First-principles data

crystal, symmetry, functional, intrinsic resistivity at 300 K [μΩ cm]
zirconium molybdenum carbide (Zr3Mo3C4), "C2, monoclinic", r²SCAN, 123.8
titanium aluminum antimonide (TiAlSb), "P4/nmm, tetragonal", GGA-PBEsol, 33.4
Hf2TiVN2, Pm, GGA-PBEsol, 39.7
intermetallic PdRh2, "P-3m1, trigonal", r²SCAN, 9.5